{"compound": "amorphous indium zinc oxide with an atomic In:Zn ratio of 2:1", "system": "O atom (bonded to 3 In and 1 Zn; 3.75 Å from the defect) at an O vacancy (charge +2; the missing O was bonded to 4 In; nearest metals In at 2.4 Å, In at 2.4 Å, In at 2.7 Å, In at 2.9 Å and Zn at 3.6 Å)", "method": "r²SCAN", "remark": "such values missed their lab check; a learned potential made the glass", "¹⁷O NMR quadrupolar coupling parameter C_Q [MHz]": 3.22, "quadrupole asymmetry parameter η": 0.86}
{"compound": "single F-for-O substitution in a low-density model of amorphous InGaZnO4 at 4.75 g/cm³", "system": "average over sites, Fermi energy at the conduction band bottom, with respect to ½F2 and ½O2", "method": "r²SCAN", "remark": "a learned potential made the glass; not checked against measurements; some of its traps are shallow in r2SCAN, and may ionise in a larger cell", "defect formation energy, q = -1 [eV]": 0.15}
{"compound": "atomic S on the Si-terminated Mo3Si(110) surface", "system": "1.5 S atoms/nm², most stable site", "method": "rev-vdW-DF2", "max. host atom displacement [Å]": 0.20, "energy penalty for host lattice deformation [eV]": 0.19}
{"compound": "InP", "space_group": "F-43m", "system": "ordered alloy formed by replacing 1 out of every 8 In atoms with Mg, charge-neutral In7MgP8 cell with F-43m symmetry, under [111] uniaxial tensile stress, remaining stresses zero", "method": "r²SCAN", "d(In–P) of the most stretched bond at tensile strain ε = 12.5% [Å]": 2.800, "d(In–P) of the most stretched bond at tensile strain ε = 15% [Å]": 2.894, "d(In–P) of the most stretched bond at tensile strain ε = 16.6% [Å]": 2.999, "d(In–P) of the most stretched bond at tensile strain ε = 17.5% [Å]": 3.056, "d(In–P) of the most stretched bond at tensile strain ε = 18.1% [Å]": 3.123, "d(In–P) of the most stretched bond at tensile strain ε = 18.8% [Å]": 3.286}
{"compound": "amorphous gallium zinc oxide with an atomic Ga:Zn ratio of 1:2", "system": "Ga atom (bonded to 4 O at 1.82 to 1.88 Å), sample 3, generated by quenching, no defect introduced", "method": "HSE06 on r²SCAN geometries", "remark": "such values missed their lab check; a learned potential made the glass; the sign means little, as η is near 1", "C_Q(⁷¹Ga) [MHz]": -16.1}
{"compound": "amorphous Ga-Zn oxide (Ga:Zn = 1:1)", "system": "O atom (bonded to 2 Ga and 1 Zn; 3.68 Å from the defect) at interstitial H (charge -1; as a hydroxyl; nearest metals Zn at 2.3 Å, Zn at 2.4 Å, Ga at 2.6 Å, Zn at 2.9 Å and Ga at 2.9 Å)", "method": "HSE06 on r²SCAN geometries", "remark": "such values missed their lab check; a learned potential made the glass; metals trap two of the electrons; includes a lasting rearrangement of the glass", "¹⁷O NMR quadrupolar coupling parameter C_Q [MHz]": 5.72}
{"compound": "Mo diffusion along the coincidence interface of Rh(111) with O-terminated α-quartz SiO2(0001)", "system": "matched at 13:4 surface cells, rotated by 13.9°, SiO2 strained by -1.5% and -1.5%", "method": "GGA-PBEsol", "remark": "the same calculation in r2SCAN missed its lab check; an idealized interface; metastable, as the host can rebuild around the defect; not relaxed in its magnetic state", "solute segregation energy from the preferred site in bulk rhodium (negative for binding) [eV]": -1.08}
{"compound": "CO adsorbed on bare Ge(111), with adatoms and rest atoms (2×2)", "system": "coverage 0.60 per nm², intact", "method": "RPBE-D3//r²SCAN+rVV10", "remark": "the same calculation in r2SCAN+rVV10 missed its lab check; at best metastable, as a reacted form is lower in r2SCAN+rVV10", "adsorption energy (negative if bound) [eV]": -0.15}
{"compound": "pre-reactive complex for the protonolysis reaction TaI5 + CH3SH → Ta(CH3S)I4 + HI in the gas phase", "system": "2S+1 = 1", "method": "ωB97M-V//ωB97X-D3(BJ)", "remark": "not checked against measurements", "H − H(separated reactants) at 298 K [kJ/mol]": -71.5}
{"compound": "MFM capacitor at V = 0 (film: Pca21 Hf0.5Zr0.5O2 (001), both electrodes: Mo (110))", "system": "8 cation planes thick, ordered alloy, bcc Mo strained to fit the film, abrupt single-domain model, polarization counted from cubic fluorite, with Al in place of the metal of the electrode's first plane at its top interface, polarized away from the top interface, planes counted from the interface that the polarization points away from", "method": "r²SCAN+rVV10", "remark": "not checked against measurements; an electrode reconstructed", "average atoms-in-molecules (AIM) charge per cation in cation layer 7 [e]": 2.66, "average atoms-in-molecules (AIM) charge per cation in cation layer 8 [e]": 2.26}
{"compound": "rutile MgF2", "system": "magnesium-site niobium (Nb_Mg), each chemical potential set to the energy per atom of the pure element", "method": "rev-vdW-DF2 with HSE06 band edges", "remark": "not checked against measurements", "defect formation energy at mid-gap [eV]": 4.07, "favored charge state for the Fermi level at the gap center [e]": 1}
{"compound": "interstitial oxygen near the interface between amorphous HfO2 and the underlying amorphous Al2O3", "system": "a-Al2O3 side, 5.5 Å from interface 1, nearest neighbors 1 Al and 1 O (q = +1), 3 Al (q = -2)", "method": "r²SCAN", "remark": "one site in one model; not converged with the cell's size; the same calculation in HSE06 missed its lab check", "effective correlation energy U_eff at charge state -1 [eV]": 0.24}
{"compound": "wurtzite AlN", "space_group": "P63mc", "system": "Cr on Al's site, charge +1, spin 1, about C3v symmetry, nucleus: Al with 4 N at 1.88 to 1.92 Å, 4.95 Å from the atom with the most spin", "method": "HSE", "remark": "the isotropic part lacks core polarization", "a_iso(²⁷Al) [MHz]": 0.19, "²⁷Al dipolar hyperfine coupling b (A∥ = a_iso + 2b) [MHz]": 0.16}
{"compound": "aqueous conversion of [La(C4H5O6)(H2O)7]²⁺ (square antiprismatic, singlet, ligand bound by 1 carboxyl O, protonated at alcohol O ×2 and carboxyl O) to [La(C4H5O6)(H2O)6]²⁺ (dodecahedral, singlet, ligand bound by 1 alcohol OH and 1 carboxyl O, protonated at alcohol O, carboxyl O and coordinated alcohol O)", "system": "balanced by liquid water; ligand, in any protonation state: L-tartrate", "method": "PBE0-D3(BJ)/SMD//B3LYP-D4 with no outer waters", "remark": "not checked against measurements", "standard Gibbs free energy change at 25 °C [kJ/mol]": -11.0}
{"compound": "monoclinic HfO2", "space_group": "P21/c", "system": "In on Hf's site next to interstitial Cu, charge +1, spin 1/2, about C1 symmetry, nucleus: Hf with 7 O at 2.05 to 2.22 Å and 1 Cu at 2.58 Å, 2.58 Å from the atom with the most spin", "method": "DD-PBE0 on HSE06 geometries", "net spin within the atom's Voronoi cell [electrons]": -0.005}
{"compound": "Si2CN4", "space_group": "Aea2", "system": "interstitial Cu", "method": "r²SCAN with HSE06 band edges", "remark": "a lower state may be missing; less sure for a partly filled d or f shell; the carriers may be the host's own; a charge may not be stable; the host's gap may be too narrow", "(1-/2-) level relative to the valence band maximum [eV]": 4.73, "(1-/2-) level's depth below the conduction band minimum [eV]": 1.05}
{"compound": "amorphous oxide with a metal composition of In:Ga:Zn = 1:3:2", "system": "Ga atom (bonded to 4 O at 1.81 to 1.92 Å), sample 8, generated by quenching, no defect introduced", "method": "r²SCAN", "remark": "such values missed their lab check; a learned potential made the glass", "C_Q(⁷¹Ga) [MHz]": 13.2, "quadrupole asymmetry parameter η": 0.27}
{"compound": "gaseous BiI3", "system": "name: bismuth triiodide", "method": "G0W0@ωB97X-D3(BJ)//ωB97X-D3(BJ)", "remark": "not checked against measurements", "ionization energy of occupied level 2, counted from the highest, degenerate levels grouped [eV]": 10.2, "ionization energy of occupied level 3, counted from the highest, degenerate levels grouped [eV]": 11.3, "ionization energy of occupied level 4, counted from the highest, degenerate levels grouped [eV]": 11.9, "ionization energy of occupied level 5, counted from the highest, degenerate levels grouped [eV]": 18.2, "ionization energy of occupied level 6, counted from the highest, degenerate levels grouped [eV]": 21.0, "ionization energy of occupied level 7, counted from the highest, degenerate levels grouped [eV]": 22.5}
{"compound": "otherwise H-covered Si(001)-2×1", "system": "band of the antisymmetric As-H stretch of AsH2 bonded to Ge (one mode per cell) at the reacting site after the step AsH3(g) → AsH2* + H* (at the two atoms of one dimer (bare Ge and bare Ge)), 2.4 nm² cell", "method": "r²SCAN+rVV10", "remark": "not checked against measurements; the product may have lower forms", "IIR per cell (E ⊥ surface) [km/mol]": 5.0}
{"compound": "bare Cu(100)", "system": "ordered monolayer of the alcohol C4H10O (R-OH → RO* + ½ H2, R = butyl), 4.51 molecules per nm², 2 per cell", "method": "r²SCAN+rVV10 on rev-vdW-DF2 geometries", "remark": "this kind of calculation missed its lab check; such changes were mostly too negative", "work function change upon coating [eV]": -1.17}
{"compound": "nickel substituting for tungsten next to one hydrogen adatom in free-standing monolayer 2H-WSe2", "method": "rev-vdW-DF2", "remark": "not checked against measurements", "formation energy when neutral (from fcc Ni, H2 gas and bcc W) [eV]": 3.18}
{"compound": "monoclinic Ga2O3", "system": "titanium–vacancy complex (Ti_Ga–V_Ga), charge -2, on the Ga site with 4 O at 1.84 to 1.87 Å, atom: O with 2 Ga at 1.83 to 1.93 Å and 1 Ti at 1.99 Å, 1.8 Å from the defect", "method": "HSE06 ΔSCF on r²SCAN geometries", "remark": "such values missed their lab check", "O 1s BE shift referenced to the same crystallographic site in the pristine host [eV]": -1.23, "O 1s core-level binding energy shift relative to the average over O sites in the perfect crystal [eV]": -1.10}
{"compound": "gaseous Zr(CH3)4", "method": "ωB97X-D3(BJ)", "total dipole moment [D]": 0.01}
{"compound": "dimerized 2×1 (100) surface of Si0.5Ge0.5 with one hydrogen atom chemisorbed on each dimer atom", "system": "band of the torsion of CH3 bonded to C (mixed with the motion of the slab's own bonds; one mode per cell) at the reacting site after the step Si-H* + Hf(NEtMe)4 → Si-Hf(NEtMe)3* + HNEtMe, slab model with a cell area of 1.2 nm²", "method": "rev-vdW-DF2", "remark": "one random arrangement of the alloy; the product may have lower forms; less sure, as it couples to atoms that were held", "harmonic frequency ω [cm^-1]": 301}
{"compound": "TiN(001)/monoclinic HfO2(010)/TiN(001) capacitor with excess oxygen (7.5 atoms/nm²)", "system": "O atom (bonded to 1 H at 0.99 Å, 1 Ti at 2.04 Å and 2 Hf at 2.25 to 2.51 Å; bonded to the added H; 2.2 Å into the monoclinic HfO2(010) from the electrode's outer plane) at interstitial H (2.1 Å into the monoclinic HfO2(010) from the electrode's outer plane) in a stack", "method": "PBEsol ΔSCF on r²SCAN geometries", "remark": "atoms' shifts narrowly missed their lab check; one small model of the interface; the shift's zero is unsure by a few tenths of an eV", "O 1s binding energy minus its mean over atoms 3 to 5.5 Å from the metal in monoclinic HfO2(010) without the defect [eV]": 0.49, "O 1s ΔBE, initial-state part (ref. mean line 3–5.5 Å from the metal in defect-free m-HfO2(010)) [eV]": 0.53, "final-state (screening) component of the O 1s binding-energy shift with respect to the mean peak position 3–5.5 Å from the metal in monoclinic HfO2(010) without the defect [eV]": -0.04}
{"compound": "the reaction MoF5* + Si* → MoF4* + SiF* on Si-terminated Mo5Si3(110)", "method": "harmonic transition-state theory on RPBE//rev-vdW-DF2", "remark": "a much lower path may exist", "log10 of the forward reaction rate per site in s⁻¹ at unit coverages and 200 °C": 1.3, "log10 of the forward reaction rate per site in s⁻¹ at unit coverages and 300 °C": 3.4, "log10 of the forward reaction rate per site in s⁻¹ at unit coverages and 400 °C": 5.0, "log10 of the reverse rate coefficient in s⁻¹ per surface site at 300 °C, for unit coverages of the reacting species": -4.4}
{"compound": "cubic ScAl3", "space_group": "Pm-3m", "system": "aluminum-site osmium (Os_Al), element-rich limits at μi = μi(pure element) or where a vacancy formation energy reaches zero, other compounds neglected", "method": "RPBE on r²SCAN geometries", "remark": "not checked against measurements", "solution energy of Os under Al-rich conditions, relative to bulk Os [eV]": -0.14, "solution energy of Os under Sc-rich conditions, relative to bulk Os [eV]": -0.72}
{"compound": "interstitial In near the interface of amorphous HfO2 on amorphous InGaZn4O7", "system": "6.8 Å into the amorphous InGaZn4O7 from interface 1, bonded to 5 O at charge +3", "method": "HSE", "remark": "one site in one model; shallow levels aren't counted; includes a wider rearrangement of the stack; the defect moves or rebonds away from this site", "Fermi-level-independent charge state in the band gap of amorphous InGaZn4O7 [e]": 3}
{"compound": "tetragonal Al3Ta", "space_group": "I4/mmm", "system": "D022 structure, uniaxial tension along [100] at a constant hydrostatic tension of 2 GPa, all other stress components relaxed, stress and strain measured from the hydrostatic state", "method": "r²SCAN", "Cauchy stress at 1% tensile strain [GPa]": 2.18, "Cauchy stress at 2.5% tensile strain [GPa]": 5.39, "Cauchy stress at 5% tensile strain [GPa]": 10.5, "Cauchy stress at 7.5% tensile strain [GPa]": 15.0, "Cauchy stress at 10% tensile strain [GPa]": 18.7, "Cauchy stress at 12.5% tensile strain [GPa]": 21.5}
{"compound": "hexagonal AlTa2C", "space_group": "P6_3/mmc", "system": "zirconium diffusion by exchange with a vacancy, from substitutional Zr on the Al sublattice plus an Al vacancy, the most stable pair having Zr on an Ta site", "method": "optB86b-vdW on r²SCAN geometries", "remark": "the same calculation in r2SCAN missed its lab check", "Q at fixed vacancy concentration [eV]": 1.05}
{"compound": "diamond(111) with one H on each top C atom", "system": "etch step (*C)3CH + H2O(g) → (*C)2CH(OH) + *CH (H2O breaking the C-C back bond), lateral cell size: 0.88 nm²", "method": "HSE06-D3(BJ)//r²SCAN+rVV10", "remark": "r2SCAN+rVV10 missed its lab check on barriers", "ΔE‡ relative to the adsorbed reactants [eV]": 6.60, "energy of the transition state with respect to the infinitely separated reactants [eV]": 6.49, "reverse activation energy [eV]": 1.12, "overall reaction barrier, taken as the greatest climb from any state to one after it [eV]": 6.60}
{"compound": "one F atom on defective freestanding ML 1H-MoS2 (single S vacancy in the top plane)", "system": "as landed from underneath", "method": "r²SCAN+rVV10", "magnitude of the largest atomic moment opposing the main one, in its PAW sphere [Bohr magnetons]": 0.16, "max. local moment magnitude (PAW sphere) [Bohr magnetons]": 0.53}